First-principles data

Within TASK, an As vacancy with added O near the interface of Al2O3 on cation-terminated In0.5Ga0.5As(001) (2.0 Å into the In0.5Ga0.5As from interface 1, its upper cation-terminated (001) face against Al2O3) (remark: one site in one model; shallow levels aren't counted; includes a wider rearrangement of the stack) is found to have a stable charge state at the VBM of In0.5Ga0.5As of 1 e and a thermodynamically stable charge state at E_F = E_CBM in In0.5Ga0.5As of -1 e.